Within EV93, the (10-10) surface of Hf3Zr3AuSb2 (#189) (film 20.0 angstroms in thickness) is found to have an average DOS within approximately ±0.2 eV of the Fermi level of 0.878 states/eV per atom. Within PBEsol+SOC, Mg15PdC8 (#216) (remark: doubtful) is found to have a highest spin magnetic moment among all atomic sites of 0.048 μB. Within r2SCAN meta-GGA, a neutral Ta vacancy defect (VTa) (next to 12 Fe and 4 Ta) in MgTa3Fe8 (#156) (36-site supercell) is found to have an average outward relaxation of the first-neighbor shell around the defect of -0.033 Å and a greatest distance moved by any host atom of 0.138 Å. Within HSE12s, the (11-20) surface of SrPt2Si (#180) (film 4.1 angstroms in thickness) is found to have a vacuum work function of 3.09 eV. A neutral Au vacancy defect (VAu) (site 3 of 3) in La2Au4InGa3 (#115) (pure-element reservoirs, 30-atom supercell) was studied in mBEEF (remark: doubtful: it includes the strain energy of another functional's geometry), where its energy of formation equals 2.07 eV. Within rMS-RPBEl, the (100) surface of W2IrRh (I4/mmm) (7.7 Å film) is found to have a vacuum work function of 4.62 eV. Within HSE06 hybrid DFT, Ba on the La site (BaLa) (7-fold site) in La3BiO7 (#63) (1-in-12 replacement) is found to have an a of 7.820 Å, a b-axis lattice constant of 11.29 Å, a lattice constant c of 7.996 Å, an average distance from the impurity site to the 7 nearest atoms of 2.637 Å and a relative change in volume per atom of 1.338 %. Within DFT-LDA, a neutral Ru vacancy defect (VRu) in Zr2RuGa8 (#123) (pure-element reservoirs, 44-atom supercell) (remark: doubtful: it includes the strain energy of another functional's geometry) is found to have an energy of formation of 1.59 eV. A neutral Fe interstitial in FeCl4 (Cmmm) (30-atom cell) was studied in r2SCAN meta-GGA (remark: doubtful: the moment doesn't fit the electron count, so bands are partly filled on this k-mesh), where its total magnetic moment per cell equals 4.845 μB and its highest spin magnetic moment among all atomic sites equals 3.978 μB. Within DFT (PBEsol), a neutral Ga self-interstitial (Ga_i) in Ga2Al2AsSb3 (#8) (pure-element reservoirs, 48-atom supercell) (remark: doubtful: it relaxed to a cell whose proportions differ from the given one's by over 8%) is found to have an energy of formation of 1.30 eV. Within MS-PBEl, AuCu3-type UAl3 (remark: not the ground state) is found to have an average DOS within approximately ±0.2 eV of the Fermi level of 1.301 states/eV per atom, a spin polarization around the Fermi energy of 57.35 % and a highest spin magnetic moment among all atomic sites of 1.939 μB. Br on the Te site (BrTe) in stannite-type Cu2CdSiTe4 (1-in-16 replacement) was studied in ωB97X, where its calculated maximum gap around the Fermi energy equals 4.838 eV, its calculated HOMO-LUMO gap equals 4.838 eV, its total magnetic moment per cell equals 1 μB and its highest spin magnetic moment among all atomic sites equals 0.246 μB. Within DFT (PBEsol), Zn on the Ga site (ZnGa) (6-fold site) in Ni6Ga8Al (#148) (1-in-16 replacement) is found to have an energy of substitution of 0.41 eV. Hf on the vanadium site (Hf_V) in CsCl-type VRu (1-in-16 replacement) was studied in DFT (PBEsol), where its average DOS within approximately ±0.4 eV of the Fermi level equals 1.537 states/eV per atom. Within DFT (PBEsol), SrMg2Rh (#63) is found to have a lowest Γ-point phonon frequency excluding acoustic modes (imaginary reported as negative) of 66.67 cm⁻¹. Within r2SCAN+rVV10, Au on the Cd site (AuCd) (site 2 of 3) in ScCd3InO6 (#160) (1-in-12 replacement) is found to have a total magnetic moment per cell of 1 μB and a highest spin magnetic moment among all atomic sites of 0.259 μB.